First-principles data

Crystal, Case, Functional, Remark, Result
In at the Σ7 (321)[-111] symmetric tilt grain boundary in bcc Mo, "substituting on the most open Mo site, one solute atom per 0.93 nm²", r2SCAN, this method missed its lab check, segregation energy from a substitutional site in bulk Mo (negative if bound) -0.91 eV
indium at the coincidence-lattice interface of molybdenum (110) with the oxygen-terminated (0001) face of α-quartz SiO2, "Γ = 1/1.19 atoms/nm², 17:6 interface supercell, twisted by 4.7°, SiO2 lattice strained -0.9% and -4.3%", r2SCAN, "not checked against measurements; an idealized interface, with no sites tried inside the SiO2; the partner has distorted", segregation energy from a substitutional site in bulk Mo (negative if bound) (most stable site) -0.88 eV